First-principles data

With DFT (r2SCAN), we obtain for Ni3AgSi6 in R-3m a density of states at the Fermi level of 0.16 per eV per atom. With DFT (r2SCAN), we obtain for Ti2RhPd in P4/mmm an average QTAIM charge of Ti of 1.33 e, an average QTAIM charge of Rh of -1.47 e and an average QTAIM charge of Pd of -1.19 e. Calculations on RbK2P in Fm-3m with r²SCAN+rVV10 shifted to the HSE06 gap yield a static refractive index n(0) of 2.37, an optical permittivity ε_opt of 5.62, a refractive index at a wavelength of 589 nm of 2.83, a direct absorption edge (α = 1 μm⁻¹) of 1.88 eV, a theoretical absorption edge offset above E_g of 0.07 eV and a direct absorption edge (α = 10 μm⁻¹) of 2.60 eV. With r²SCAN+rVV10, we obtain for LaInAs in P4/nmm a spectral reflectance R(λ) at 450 nm of 36 %, a spectral reflectance R(λ) at 550 nm of 34 %, a spectral reflectance R(λ) at 633 nm of 30 % and a spectral reflectance R(λ) at 650 nm of 30 %. Calculations on Nb8Ni2PdSb4 in I-42m with DFT (r2SCAN) yield a ΔH_f of -0.34 eV/atom. With DFT (r2SCAN), we obtain for Cu2CdSnSe2S2 in C2 an elastic constant C44 of 34.6 GPa, an elastic constant C55 of 20.8 GPa, an elastic constant C66 of 33.9 GPa, an elastic constant C15 of -8.7 GPa, an elastic constant C25 of -0.3 GPa and an elastic constant C35 of 7.9 GPa. Calculations on Ag4AuO4 in I4/m with DFT (r2SCAN) yield an average QTAIM charge of Ag of 0.70 e, an average QTAIM charge of Au of 1.00 e and an average QTAIM charge of O of -0.95 e. With DFT (r2SCAN), we obtain for La5Ni2Zn in I4/mcm a Drude plasma energy ħΩ_p of 2.29 eV, a r.m.s. Fermi speed of 2.39 ×10⁵ m/s, a product of resistivity and mean free path of 25.5 ×10⁻¹⁶ Ω m², a smallest intraband plasma frequency of 2.24 eV, a largest principal value of ω_p of 2.40 eV and a figure of merit ρλ along the optimal transport axis of 23.2 ×10⁻¹⁶ Ω m². Calculations on Bi2InO4F in C2/m with hybrid DFT (HSE06) yield a theoretical E_g of 3.39 eV. Calculations on NbPd2Pt in I4/mmm with DFT (r2SCAN) yield an interband ε_2 at 3 eV of 39 and an interband ε_2 at 5 eV of 7.9. With DFT (r2SCAN), we obtain for Ti2Fe2CoIrAl2 in P-4m2 a closest Ti–Co contact distance of 2.51 Å, a closest Ti–Fe contact distance of 2.51 Å, a closest Fe–Al contact distance of 2.52 Å and a closest Ir–Al contact distance of 2.55 Å. Calculations on Sr2Ag3Sn2 in C2/m with DFT (r2SCAN) yield a Drude plasma energy ħΩ_p of 3.67 eV, a r.m.s. Fermi speed of 7.60 ×10⁵ m/s, a product of resistivity and mean free path of 29.5 ×10⁻¹⁶ Ω m², a smallest intraband plasma frequency of 2.38 eV, a largest principal value of ω_p of 4.46 eV and a figure of merit ρλ along the optimal transport axis of 19.7 ×10⁻¹⁶ Ω m². Calculations on KLiB2Br8 in R-3 with r²SCAN+rVV10 yield an in-plane (ab) hole effective mass of 5.6 m0 and a m_h* along c of 3.5 m0. Calculations on Sr2MgAu3As4 in P-4m2 with DFT (r2SCAN) yield an average Bader volume of Sr of 19.4 Å³, an average Bader volume of Mg of 6.7 Å³, an average Bader volume of Au of 25.5 Å³ and an average Bader volume of As of 25.4 Å³. With hybrid DFT (HSE06), we obtain for C18H12CuKN2O2 in P-1 a theoretical smallest valence-to-conduction band separation at the same k-point of 2.33 eV and a theoretical band gap with SOC of 2.28 eV. Calculations on CaMnHf2N4 in Cmcm with DFT (r2SCAN) yield a ΔH_f of -1.50 eV/atom. Calculations on Er3CuSiS7 in P63 with DFT (r2SCAN) yield an elastic constant C11 of 140 GPa, an elastic constant C12 of 45.0 GPa, an elastic constant C13 of 58.2 GPa, an elastic constant C33 of 81.7 GPa and an elastic constant C44 of 42.1 GPa. With DFT (r2SCAN), we obtain for Sr2ZnAl4Si3 in P-4m2 a Zn NQCC (absolute value) of 16.1 MHz and a highest Zn NQR frequency of 4.83 MHz. With DFT (r2SCAN), we obtain for Ca2Pt2Sn in C2/c a width of the hyperbolic region of 0.00 eV and an interband ε_2 averaged over 800–2500 nm of 21. Calculations on CaAcInBr6 in P-31c with r²SCAN+rVV10 yield a n(Br 4p) per atom summed over filled states of 5.5 and a normalized first moment of the occupied Br 4p projected density of states about the VBM of -2.38 eV. Calculations on SrAuZn in C2/m with DFT (r2SCAN) yield a volume-normalised absorption cross-section of a small spherical particle in water over 400–700 nm of 22 μm²/μm³ and a volume-normalised absorption cross-section of a small spherical particle in water over 700–1350 nm of 7.4 μm²/μm³. With r²SCAN+rVV10, we obtain for CsCuPaS4 in P21/m a n(Cs 5p) per atom summed over filled states of 6.0, an occupied Cs 5p band centre relative to E_F of -8.40 eV, a n(Cu 3d) per atom summed over filled states of 9.5, an occupied Cu 3d band centre relative to E_F of -2.81 eV, a n(Pa 6d) per atom summed over filled states of 2.8 and a n(Pa 5f) per atom summed over filled states of 1.7. With DFT (r2SCAN), we obtain for K6SnF12 in R-3 a closest Sn–F contact distance of 1.98 Å, a first-neighbor distance r(F–F) of 2.36 Å and a closest K–F contact distance of 2.57 Å. Calculations on LaCuMgTe3 in P21/m with r²SCAN+rVV10 yield a Pugh's ductility index (B/G) of 1.92, a longitudinal wave speed c_L of 3.64 km s⁻¹, a transverse speed of sound of 2.02 km s⁻¹, an average sound velocity of 2.25 km s⁻¹, a Debye temperature (Θ_D) of 221 K and a minimum lattice thermal conductivity of 0.46 W/(m K). Calculations on Y2CuGe3 in Fmmm with DFT (r2SCAN) yield a n(Y 4d) per atom summed over filled states of 2.2, an occupied Y 4d band centre relative to E_F of -2.60 eV, a n(Cu 3d) per atom summed over filled states of 9.7, an occupied Cu 3d band centre relative to E_F of -3.99 eV, a n(Ge 4s) per atom summed over filled states of 1.3 and an occupied Ge 4s band centre relative to E_F of -9.70 eV. With DFT (r2SCAN), we obtain for Ba2NiPt6Si in R-3m a spectral position of the reflectivity minimum of 580 nm and a reflectance at the local minimum of the reflection spectrum of 52 %. Calculations on MgZr2Nb in C2/m with DFT (r2SCAN) yield a Zr NQCC (absolute value) of 20.9 MHz, a highest Zr NQR frequency of 5.99 MHz, a V_zz(Nb) of -5.50 ×10²¹ V/m², an asymmetry parameter of the electric field gradient at Nb of 0.90, a Nb NQCC (absolute value) of 42.5 MHz and a highest Nb NQR frequency of 6.60 MHz. With DFT (r2SCAN), we obtain for LaRhPd in Imma a first-neighbor distance r(Pd–Pd) of 2.71 Å, a closest Rh–Pd contact distance of 2.73 Å and a closest La–Rh contact distance of 3.19 Å. Calculations on Na2Ni2NpTe4 in C2/m with r²SCAN+rVV10 yield a Ni 3d partial density of states at the Fermi level per eV per Ni atom of 1.12, a Np 6d partial density of states at the Fermi level per eV per Np atom of 0.22, a Np 5f partial density of states at the Fermi level per eV per Np atom of 0.37, a Te 5s partial density of states at the Fermi level per eV per Te atom of 0.007 and a Te 5p partial density of states at the Fermi level per eV per Te atom of 0.25. Calculations on vanadium diarsenide (VAs2) in C2/m with DFT (r2SCAN) yield a n(V 3d) per atom summed over filled states of 4.0, an occupied V 3d band centre relative to E_F of -1.94 eV, a n(As 4s) per atom summed over filled states of 1.7, an occupied As 4s band centre relative to E_F of -11.12 eV, a n(As 4p) per atom summed over filled states of 3.4 and an occupied As 4p band centre relative to E_F of -3.65 eV. With hybrid DFT (HSE06), we obtain for Li2AgTiF8 in Cmmm a theoretical smallest valence-to-conduction band separation at the same k-point of 3.04 eV. With DFT (r2SCAN), we obtain for Ba3Ca12Mg in P4/mmm a width of the hyperbolic region of 0.00 eV and an interband ε_2 averaged over 800–2500 nm of 29.